First-principles data

Pt_3 on clean β-Si₃N₄(0001), most stable structure that is 3D or stands on the surface by r2SCAN+rVV10 (remark: the surface is metastable, as it has a lower form) → minimum intra-cluster Pt-Pt bond length 2.38 angstrom, minimum distance to surface N atoms 1.94 angstrom, net Bader charge of the cluster -0.33 e, total Hirshfeld spin moment of the cluster 1.7 μ_B, E_adh, frozen free-cluster reference (positive = bound) 6.82 eV
gas-phase silylation reaction RhCl(PF₃)₂ + Si₂H₆ → Rh(SiH₃)(PF₃)₂ + SiH₃Cl by r2SCAN-D4//ωB97X-D3(BJ) (remark: not checked against measurements; a far lower saddle may exist) → enthalpy of the singlet transition state for step 1 of 2 relative to the separated reactants at 298 K -93.1 kJ mol⁻¹
the reaction TiNBr3* → TiNBr2* + Br* on N/Ti-terminated TiN(100) by RPBE//rev-vdW-DF2 → activation barrier relative to the adsorbed reactant 0.42 eV
RuAl in Pm-3m, free-standing 2.95 nm thick (110) film, 14 atomic layers, with 7.9 O atoms/nm² adsorbed in an ordered layer on the top face by RPBE on rescaled r2SCAN geometries (remark: not checked against measurements) → oxygen adsorption energy ΔE_ads per adatom (referenced to ½ O₂, negative if favorable, without zero-point correction) -2.79 eV
perovskite SrTiO3 with 1 Zr for Ti in 4 formula units, (111) film at -2% biaxial strain, space group P1, pseudocubic axes a ≤ b ≤ c by PBEsol on r2SCAN+rVV10 geometries (remark: not checked against measurements; for one orientation of the dopants) → site-averaged aa component of the Sr Born effective charge tensor 2.48 e, average Born effective charge of Sr along the b axis 2.52 e, average dynamical effective charge of strontium in the c direction 2.59 e, site-averaged aa component of the Zr Born effective charge tensor 6.52 e, average Born effective charge of Zr along the b axis 6.47 e, average dynamical effective charge of zirconium in the c direction 6.60 e
reaction Ti(C6H6)2* → Ti(C6H6)* + C6H6* on Si-terminated C54-TiSi2(111) precovered with 17.6 Si per nm², supercell area of 1.82 nm² by r2SCAN+rVV10//rev-vdW-DF2 (remark: this method puts whole depositions too far uphill; the surface itself rearranges; the layer rearranges into a lower form than its reference; an adsorbed state may be short-lived; the layer is metastable) → reaction energy at infinite separation of the adsorbed species -1.16 eV
(110) ZnF₂ surface, reaction Zn(CO)2* + 2 F* → Zn vacancy + ZnF2(CO)2(g) at a top Zn atom (originally bonded to 5 F), 1.65 nm² supercell by HSE06-D3(BJ)//r2SCAN+rVV10 (remark: not checked against measurements; a state may be metastable) → energy cost of releasing the etch product from the surface into the gas phase 2.78 eV
GaN, As at the N position neighboring B at the Ga position, charge 0, atom: As with 1 B at 2.02 Å and 3 Ga at 2.28 Å, part of the defect by HSE06 ΔSCF on r2SCAN geometries (remark: such values missed their lab check) → As 3d core-level shift with respect to As_Ga in the +2 charge state -5.14 eV
α-GeSe in Pnma, Ti on Ge's site by r2SCAN+rVV10 with HSE06 band edges (remark: less sure for a partly filled d or f shell; this method missed its lab check) → (+/0) defect level above the top of the valence band 0.63 eV, (+/0) defect level below the bottom of the conduction band 0.73 eV
Mo(110) (clean surface), C atom (in C5H5; bonded to H and 2 C, and to 2 Mo of the surface; one of 4 alike) of the adsorbed product of the step RuCp2 → Ru(C5H5)* + C5H5*, coverage 0.89 × 10¹⁴ cm⁻² by r2SCAN ΔSCF on r2SCAN+rVV10 geometries (remark: not checked against measurements; the product may have lower forms) → C 1s core-level shift (CLS) referenced to C with one H, 2 C and one Ru as neighbors in the free ruthenocene molecule, with the adsorbate-free substrate's work function added -1.21 eV, initial-state part of the C 1s shift (relative to C bonded to H, 2 C and Ru in gaseous RuCp2, after adding the adsorbate-free surface's work function) 1.38 eV, final-state (screening) part of the C 1s shift (relative to C bonded to H, 2 C and Ru in gaseous RuCp2, after adding the adsorbate-free surface's work function) -2.59 eV
hydrogenated amorphous SiCN with 21 atomic percent hydrogen (simulated as Si₄₆N₃₂C₂₆H₂₈), reaction Si-C + HF → Si-F + H-C of one molecule with one Si-C bond, one site selected for low TS energy, d(Si–C) = 2.03 Å, attacked Si with 2 N and 2 C neighbors, leaving C with 4 Si, ∠Si–C–Si = 112°, 121°, 131° from the attacked bond by r2SCAN on r2SCAN+rVV10 geometries (remark: the same calculation in r2SCAN+rVV10 missed its lab check on reaction energies; the glass is a bond-switching model; this glass's gap and easiest reactions may be those of defects) → energy change on reaction, starting from the free gas and the gas-free glass (negative when favoured) -1.58 eV
wurtzite AlN with Sc on 41.7% of the cation sites, (0001) film at +2% biaxial strain, one quasi-random Al28Sc20N48 cell, uniform polarization reversal through the layered hexagonal structure by r²SCAN → c-axis spontaneous polarization, half the polarization change on switching 86.2 μC/cm²
wurtzite-structure ZnO containing 8.33 at.% sodium and 8.33 at.% gallium relative to total cations, cell and ions relaxed to zero stress, single Zn₄₀Na₄Ga₄O₄₈ SQS cell by PBEsol (remark: the same calculation in HSE06 missed its lab check) → calculated VBM–CBM gap (counting any defect levels) 0.6 eV
amorphous In-Ga-Zn oxide (In:Ga:Zn = 3:1:2), Zn atom (bonded to 4 O; 3.66 Å from the defect) at interstitial H (charge -1; as a hydroxyl; nearest metals Ga at 2.4 Å, In at 2.6 Å, In at 2.7 Å, Zn at 3.3 Å and In at 3.6 Å) by LAK on r2SCAN geometries (remark: such values missed their lab check; a learned potential made the glass; it may ionize in a larger cell; metals trap two of the electrons, and in HSE06 such forms are almost never as stable as charge +1) → ⁶⁷Zn quadrupole coupling constant (C_Q) 24.5 MHz
reaction Rh(cod)(Cp)* → Rh(Cp)* + cod* on Rh(111), cod: 1,5-cyclooctadiene by rev-vdW-DF2 (remark: this method puts whole depositions too far uphill) → reaction energy at infinite separation of the adsorbed species -1.18 eV
reaction Ti(N(CH3)2)2(C2H5)Cl* → Ti(N(CH3)2)2Cl* + C2H5* on Al-terminated Al3Ti(110) by r2SCAN+rVV10//rev-vdW-DF2 (remark: this method puts whole depositions too far uphill) → reaction energy at infinite separation of the adsorbed species -0.11 eV